Crystal  Space group  Case  Method  Remark  Direct nonradiative multiphonon electron capture cross section at room temperature, initial charge state 0 [cm²]  Direct nonradiative multiphonon electron capture cross section at T = 150 K, initial charge state 0 [cm²]  Direct nonradiative multiphonon electron capture cross section at T = 450 K, initial charge state 0 [cm²]  Nonradiative electron capture coefficient at room temperature, direct multiphonon emission, for a center initially in charge state 0 [cm³/s]  Local Arrhenius activation energy of the electron-capture cross-section σ_n at about 300 K, trap charge 0 before capture [eV]
4H-carborundum  P63mc  P atom occupying a C lattice site next to a missing C atom, on the hexagonal site of C and the hexagonal site of C, net spin 1 μB at charge 0 and 0 μB at charge -1  HSE06 + one-dimensional multiphonon theory  one charge is never the lowest (negative U); the carrier changes its orbital on the way; such values missed their lab check badly, and real capture can be far faster  2.1e-15  1.7e-15  2.4e-15  4e-08  0.01